Computed values

We ran r2SCAN on Mn diffusion along the coincidence interface of Cu(111) with Ti(0001) (matched at 4:3 surface cells, rotated by 30°, Ti strained by -0.6% and -0.6%) (remark: this method missed its lab check; an idealized interface) and found that its migration barrier of the pair of substitutional Mn and a vacancy on Cu sites (along [-101]) is 0.94 eV and its migration barrier of the pair of substitutional Mn and a vacancy on Cu sites (along [1-21]) is 0.94 eV.